compound & space group & system & theory & remark & result \\
\hline
PtS$_{4}$Sn & P2/m, #10 & -1% biaxial strain parallel to (100) & PBE & doubtful: it includes the strain energy of another functional's geometry & strain energy 6.057 meV/atom \\
CoCu$_{5}$Ni$_{4}$ & P$\bar{6}$m2, #187 & -1.5% biaxial strain parallel to (0001) & PET-OMat-S (machine-learned potential) & - & strain energy 6.530 meV/atom; mean biaxial stress (tension positive) -6.413 GPa \\
ordered KTa$_{0.5}$Nb$_{0.5}$O$_{3}$ & P4/mmm, #123 & under +1.5% shear between [110] and [001] & PBEsol & - & strain energy 0.857 meV/atom; τ$_{shear}$ 1.450 GPa \\
ordered Ba$_{0.5}$Sr$_{0.5}$TiO$_{3}$ & Cm, #8 & +3% biaxial (001) strain at constant perpendicular cell length & MACE-MPA-0 (machine-learned potential) & - & strain energy 15.02 meV/atom; mean biaxial stress (tension positive) 5.426 GPa \\
HgI$_{4}$Na$_{2}$ & I$\bar{4}$, #82 & +2% biaxial (001) strain at constant perpendicular cell length & PET-OMat-S (machine-learned potential) & - & strain energy 1.527 meV/atom; mean biaxial stress (tension positive) 0.244 GPa \\
WMo3 & Pmma & +3.6% uniaxial strain along [001], other dimensions held & EAM (force field) & - & strain energy 27.34 meV/atom; σ (uniaxial, tension positive) 15.00 GPa \\
Y2Si2O7 & P21/m & -1% uniaxial strain along [100] & PET-OMat-S (machine-learned potential) & - & strain energy 0.455 meV/atom; σ (uniaxial, tension positive) -1.082 GPa \\
ordered Sn$_{0.125}$Ge$_{0.875}$ & Pmm2, #25 & +1.6% biaxial strain parallel to (001) & PBE & - & strain energy 4.604 meV/atom; mean biaxial stress (tension positive) 1.852 GPa \\
rhombohedral elemental antimony & - & +2% [11$\bar{2}$0] uniaxial strain & PET-OMAD-S (machine-learned potential) & - & strain energy 2.342 meV/atom; σ (uniaxial, tension positive) 1.243 GPa \\
ordered In$_{0.5}$Ga$_{0.5}$P & P3m1, #156 & +3% [11$\bar{2}$0] uniaxial strain & PBE+D3(BJ) & - & strain energy 6.173 meV/atom; σ (uniaxial, tension positive) 2.797 GPa \\
Mo$_{3}$Nb$_{2}$S$_{12}$V & - & free-standing 2D crystal, under an in-plane biaxial strain of +3% & MACE-MPA-0 (machine-learned potential) & - & strain energy 25.10 meV/atom; avg. in-plane σ$_{2D}$ (tension > 0) 4.001 N/m \\
ordered SrZr$_{0.5}$Ti$_{0.5}$O$_{3}$ & I4/m, #87 & -1% [001] uniaxial strain & rigid-ion Morse (force field) & - & strain energy 0.922 meV/atom; σ (uniaxial, tension positive) -2.292 GPa \\
Al4P2AsSb & Cm & +3% uniaxial strain along [010] & GFN1-xTB (tight binding) & - & strain energy 4.731 meV/atom; σ (uniaxial, tension positive) 2.217 GPa \\
C54 TiSi2 & Fddd & +3.6% biaxial strain in the (001) plane, other dimensions held & MACE-MPA-0 (machine-learned potential) & - & strain energy 33.17 meV/atom; mean biaxial stress (tension positive) 10.17 GPa \\
HfS$_{2}$Se$_{2}$Sn & P3m1, #156 & -2.4% biaxial strain parallel to (0001) & PBE+D3(BJ) & - & strain energy 13.54 meV/atom; mean biaxial stress (tension positive) -3.898 GPa \\
CdZnO2 & P-4m2 & +1.5% uniaxial strain along [100], other dimensions held & revPBE+D3 & - & strain energy 1.670 meV/atom; σ (uniaxial, tension positive) 2.262 GPa \\